Crystal; Case; Method; Remark; ΔE relative to wurtzite [meV per formula unit]
zinc blende AlN with Be on 8.33% of the cation sites and Si on 8.33% of the cation sites; stress-free, one quasi-random Al40Be4Si4N48 cell; r2SCAN+rVV10; not checked against measurements; 18.2
zinc blende AlN with Li on 8.33% of the cation sites and Si on 16.7% of the cation sites; stress-free, one quasi-random Al36Si8Li4N48 cell; DFT-PBEsol; not checked against measurements; 79.9
GaN with dual cation substitution by Be (16.7%) and Hf (16.7%) in the layered-hexagonal (h-BN-type) phase, layers held planar; 0 GPa, Ga32Be8Hf8N48 quasirandom supercell, single configuration; DFT-r2SCAN; not checked against measurements; 297.9
held-flat layered hexagonal Al0.67Sc0.33N with As on the anion site at 2.08% occupancy; 0 GPa, Al32Sc16N47As quasirandom supercell, single configuration; DFT-PBEsol; not checked against measurements; 90.6
GaN with dual cation substitution by Mg (4.17%) and Ta (2.08%) in the layered-hexagonal (h-BN-type) phase, layers held planar; 0 GPa, Ga45Mg2TaN48 quasirandom supercell, single configuration; DFT (LDA); not checked against measurements; 427.0
zinc blende GaN co-doped with 12.5% Be and 12.5% Ti on the cation sites; 0 GPa, Ga36Be6Ti6N48 quasirandom supercell, single configuration; r2SCAN+rVV10; not checked against measurements; -2.5
GaN with dual cation substitution by Zn (37.5%) and W (12.5%) in the layered-hexagonal (h-BN-type) phase, layers held planar; 0 GPa, Ga24Zn18W6N48 quasirandom supercell, single configuration; DFT (LDA); "not checked against measurements; a structure has almost no gap, so the k-mesh may be too coarse; an electronic state is unsure"; 203.1
Zn0.67Mg0.33O:In with compensating cation vacancies, layered hexagonal with the layers fixed flat, cation-site fractions 8.33% In and 4.17% vacant; 0 GPa, Zn26Mg16In4O48 quasirandom supercell, single configuration; DFT-r2SCAN; not checked against measurements; -0.4